monoclinic HgGaAlTe4 (C2, #5) | PBE | harmonic average of the effective mass of holes over crystal directions: 0.220 m_0
monoclinic ordered Zr0.5Ti0.5SnS4 (P2, #3) | GLLB-SC | harmonic average of the effective mass of holes over crystal directions: 0.643 m_0
cubic ordered ZnTe0.75Se0.25 (P-43m, #215) | LDA | harmonic average of the effective mass of holes over crystal directions: 0.171 m_0
orthorhombic GaAl2SbAs2 (F222, #22) | PBE | harmonic average of the effective mass of holes over crystal directions: 0.134 m_0 | max. Γ phonon freq. (computed cell): 356.2 cm⁻¹
monoclinic Sc2TiSiO7 (Cm, #8) | PBEsol (remark: doubtful) | harmonic average of the effective mass of holes over crystal directions: 4.624 m_0
rhombohedral Ag3SbSe3 (R3c, #161) | PBE | harmonic average of the effective mass of holes over crystal directions: 0.414 m_0
rhombohedral ScInAlGaO6 (R3, #146) | LDA (remark: doubtful) | harmonic average of the effective mass of holes over crystal directions: 1.542 m_0
trigonal ScGe2SbSe5 (P3m1, #156) | LDA | harmonic average of the effective mass of holes over crystal directions: 1.116 m_0
orthorhombic AgMg2GaSe4 (Pmn21, #31) | mBJ | harmonic average of the effective mass of holes over crystal directions: 1.446 m_0
monoclinic bismuth tribromide (C2/m, #12) | GLLB-SC | harmonic average of the effective mass of holes over crystal directions: 2.591 m_0
trigonal CaPb3I8 (P-3m1, #164) | PBE+D3(BJ) (remark: doubtful) | harmonic average of the effective mass of holes over crystal directions: 0.864 m_0
rhombohedral Li2ZrMoO6 (R-3, #148) | vdW-DF2 | harmonic average of the effective mass of holes over crystal directions: 1.800 m_0
Tl2SrPbI6 (C2/m) | GLLB-SC (remark: doubtful) | harmonic average of the effective mass of holes over crystal directions: 1.579 m_0
SnGeSi2O8 (P1) | PBE (remark: doubtful) | harmonic average of the effective mass of holes over crystal directions: 2.969 m_0
Sr5Ta2Nb2O15 (P-3m1) | vdW-DF | harmonic average of the effective mass of holes over crystal directions: 1.465 m_0
tetragonal Sr2CdSi2O7 (P-421m, #113) | r2SCAN | harmonic average of the effective mass of holes over crystal directions: 2.586 m_0
rhombohedral ordered InSe0.5S0.5 (R3m, #160), ultrathin sheet, N = 2 layers | r2SCAN+D4 | harmonic average of the effective mass of holes over crystal directions: 5.291 m_0
trigonal WSSe (P-3m1, #164), ultrathin sheet, 1 layer thick | LDA (VWN) | harmonic average of the effective mass of holes over crystal directions: 0.474 m_0
cubic YScF6 (Fm-3m, #225) | r2SCAN (remark: doubtful) | harmonic average of the effective mass of holes over crystal directions: 4.005 m_0
Al3GaSbAs3 (R3m) | PBE | harmonic average of the effective mass of holes over crystal directions: 0.149 m_0 | formation energy referenced to the P-43m phases of Al4SbAs3 and Ga4SbAs3: 1.971 meV per atom
Cd4S2TeSe (I-42m) | LDA | harmonic average of the effective mass of holes over crystal directions: 0.187 m_0 | G_VRH: 15.58 GPa | VRH Young's modulus: 43.03 GPa | max. Γ phonon freq. (computed cell): 284.6 cm⁻¹ | polycrystalline Poisson's ratio ν (Hill average): 0.381 | longitudinal sound velocity v_l (polycrystalline): 3.825 km/s
monoclinic ordered WS0.25Se1.75 (Cm, #8), ultrathin sheet, N = 2 layers | r2SCAN+D3(BJ) | harmonic average of the effective mass of holes over crystal directions: 1.196 m_0
monoclinic Zr2SnPtS8 (C2/m, #12) | GLLB-SC | harmonic average of the effective mass of holes over crystal directions: 0.571 m_0
triclinic ordered TiSn0.5Si1.5O6 (P1, #1) | r2SCAN+rVV10 | harmonic average of the effective mass of holes over crystal directions: 4.627 m_0 | formation energy referenced to the P2 phases of TiSiO4 and SnSiO4: -1.576 meV per atom